trigonal GeO₄Si in No. 150 (P321 ordered phase, 25% dissimilar pairs) was studied in DFT-PBEsol, where its E − E(P63 ordering) equals -8.352 meV per atom.